Computed values

fergusonite YNbO4 in C2/c, In substituting for Y, 1 in 4 by OFR2 → calculated max. energy gap near E_F 3.234 eV, calculated HOMO-LUMO gap 3.234 eV [measured: undoped YNbO4 (C2/c): optical gap 4.3 eV (luminescence excitation spectrum)]
Ca1 O3 Sr2 in #164, (10-10) face, 6.1 Å film by HSE → calculated band-gap energy 2.24 eV
Ga1 La1 Rh1 in #129 by r²SCAN → average DOS within approximately ±0.2 eV of the Fermi level 0.750 states/eV per atom
Au1 Pd8 Sr3 in #12, neutral palladium vacancy (6-fold site), 36-atom cell by r²SCAN → average DOS within approximately ±0.4 eV of the Fermi level 0.550 states/eV per atom
C3 O1 Zr4 in #65, neutral carbon vacancy (site 2 of 2), 32-atom cell, from the pure elements by HSE (remark: doubtful: it includes the strain energy of another functional's geometry) → energy of formation 1.45 eV
Cu2 Mo1 Pt3 in #123, (101) face, 5.3 Å film by HSE → average DOS within approximately ±0.2 eV of the Fermi level 0.444 states/eV per atom
Ga4 Ni1 Ti5 in #123, (110) face, 7.8 Å film by r²SCAN → surface energy γ 1.68 J m⁻²
NaZnSO4F in C2/c, neutral S vacancy, 32-atom cell by HSE → calculated max. energy gap near E_F 2.972 eV, calculated HOMO-LUMO gap 2.972 eV, net spin magnetic moment per cell 6 μB, largest local spin magnetic moment μ_spin 1.506 μB
Ba1 Mg2 S3 in #71, (010) face, 12.9 Å film by GAM → calculated lowest direct band-gap energy E_dir 2.061 eV
ordered W0.75Mo0.25STe in #8, 2D slab, 1 layer by HISS → calculated band-gap energy 1.84 eV
Cd2ZnHg5S6Se2 in P1 by Stillinger-Weber (force field) → transverse wave speed c_T in a polycrystalline solid 1.991 km/s, Debye characteristic temperature from elastic data 226.8 K
PtCu3 in Pm-3m, Be substituting for Pt, 1 in 8 by BEEF-vdW (remark: doubtful) → average DOS within approximately ±0.4 eV of the Fermi level 0.327 states/eV per atom
fergusonite yttrium tantalate in #15, tin incorporated on the tantalum sublattice, 1 in 4 by GGA-PBEsol → energy of substitution 6.83 eV
TiCo in Pnma, (100) surface, 10.4 Å film by r²SCAN → electron work function 3.37 eV
Cr3Si-type triniobium aluminide, gallium incorporated on the aluminum sublattice, 25% Ga by rVV10 (remark: doubtful: the cells may differ in a second way, such as a distortion that only some of them made, so their differences needn't come from the stated change) → average DOS within approximately ±0.4 eV of the Fermi level 1.270 states/eV per atom
Ir3 Ru3 W2 in #187, tantalum incorporated on the tungsten sublattice (site 1 of 2), 1 in 6 by AM05 → average DOS within approximately ±0.4 eV of the Fermi level 0.670 states/eV per atom
Al2 Ga1 Mn1 in #139, (100) face, 5.6 Å film by GGA-PBEsol (remark: doubtful: two programs disagree under PBEsol) → DOS spin polarization near E_F -15.84 %
Na4BaAs2 in R-3m by HSEsol → calculated band-gap energy 1.12 eV
Ag1 Se2 Y1 in #164, (11-20) face, 4.0 Å film by mBEEF → ionization energy 5.75 eV
ZnGa2S2Te2 in P1, neutral Zn vacancy, 35-atom cell by PBEsol0 → calculated HOMO-LUMO gap 1.753 eV
Co3 Hf2 Sc2 in #166 by PET-OMat-S (machine-learned potential) → atomic volume 17.1 Å³ per atom
Cl1 H1 Ni1 O1 in #8, gold incorporated on the nickel sublattice, 1 in 9 by LDA+U → net spin magnetic moment per cell 17 μB, largest local spin magnetic moment μ_spin 1.680 μB
Hg1 Se1 Te2 Zn2 in #1, neutral selenium vacancy (site 1 of 2), 24-atom cell, from the pure elements by PET-OMat-S (machine-learned potential) → energy of formation 1.61 eV
beta1-Cu3Al in #225, gold incorporated on the copper sublattice (next to 8 Cu), 1 in 24 by HSE → average DOS within approximately ±0.4 eV of the Fermi level 0.228 states/eV per atom